gas-phase transition state en route from MoO$_2$Cl$_2$ and HF to the addition product MoO(OH)Cl$_2$F, reaction path with 2S+1 = 1 by ωB97X-D3(BJ) => abs(ν$_{imag}$) 906 cm-1, sum of Hirshfeld charges on the atoms of the first reactant 0.16 e
clean Al(110) surface after addition of 13.3 F/nm², recoil ejection of F from the surface, outward normal impulse on an outermost fluorine atom bound to 1 surface aluminum atom, 0.90 nm² simulation cell at 0 K by r2SCAN molecular dynamics (remark: this method missed its lab check on differences between elements' cohesive energies; a weaker kick sends it skimming sideways, and might free it in the end; from the kinematics of one elastic head-on hit from behind, so not a sputtering threshold) => minimum He ion energy needed to transfer the threshold recoil energy 15.6 eV, minimum Ne ion energy needed to transfer the threshold recoil energy 8.99 eV, minimum Ar ion energy needed to transfer the threshold recoil energy 10.3 eV, minimum Kr ion energy needed to transfer the threshold recoil energy 14.9 eV, minimum Xe ion energy needed to transfer the threshold recoil energy 20.3 eV, minimum incident electron energy to transfer the threshold recoil energy 72.6 keV
dissociation of CO from adsorbed Rh(acac)(CO)$_2$, leaving Rh(acac)(CO)* and CO*, on Rh(211) with 4.5 Si per nm² precovered, 1.78 nm² cell, acac: acetylacetonate by RPBE//rev-vdW-DF2 (remark: it binds differently on the clean surface) => transition-state energy relative to that on the clean surface, both referenced to the gas phase 1.72 eV
4H-SiC, O interstitial complexed with a Ga substitutional on Si, ground-state structure at each charge state q by DD-r2SCAN (remark: not checked against measurements) => ε(1+/0) − E$_v$ 0.52 eV, dε(+1/0)/dP, referenced to the VBM 3 meV/GPa, shift per unit pressure of the (+1/0) trap depth measured from the conduction band edge, E$_C$ − E$_T$ 0 meV/GPa
amorphous In-Ga oxide (In:Ga = 1:2), Ga atom (neighbours O at 1.83, 1.85, 1.89 and 1.91 Å; nearest metal Ga at 3.04 Å; 3.76 Å from the defect) at an O vacancy (charge +2; the missing O was bonded to 1 In and 2 Ga; nearest metals In at 2.1 Å, Ga at 2.2 Å, Ga at 2.4 Å, Ga at 3.0 Å and Ga at 3.7 Å) by r2SCAN ΔSCF (remark: not checked against measurements; a learned potential made the glass; includes a lasting rearrangement of the glass; without the cell's charged background, about 0.2 eV higher per unit of positive charge) => ΔE$_B$(Ga 2p) with respect to the pristine-film Ga average 0.47 eV
clean Ir(111), C atom (bonded to H and 2 C, and to Ir of the surface; one of 3 alike) of intact adsorbed HfCp(NMe2)3, surface concentration Γ = 0.98 nm⁻² by r2SCAN+rVV10 (remark: partly dissociated, with a bond stretched by over 18%) => interatomic distance between bonded C and H atoms 1.10 angstrom, d_C-C 1.51 angstrom, C–Ir bond length to the surface 2.10 angstrom, Δz above the uppermost heavy atom of the adsorbate-free surface 2.0 angstrom
alpha-Al$_2$O$_3$ in #167, N substitutional on O, total magnetic moment 1 μB for q = 0 and 0 μB for q = -1 by DD-r2SCAN + one-dimensional multiphonon theory with HSE06 coupling (remark: from an extrapolated curve; other routes probably dominate; such values missed their lab check badly, and real capture can be far faster) => hole trapping cross-section at 300 K, direct multiphonon mechanism, trap charge -1 before capture 2.2e-22 cm²
elementary step SiH$_2$I$_2$* → SiHI$_2$* + H* on TaSi$_2$(10$\bar{1}$2) (Si termination) with N(CH$_3$)$_2$ pre-adsorbed at 3.9 per nm², 1.53 nm² surface supercell by optB88-vdW//rev-vdW-DF2 (remark: not checked against measurements; an adsorbed state may be short-lived; it may split as it lands; the surface itself rearranges; the layer rearranges into a higher form than its reference, and a lower one may exist) => reaction energy E$_{rxn}$, non-interacting separate adsorbates -0.05 eV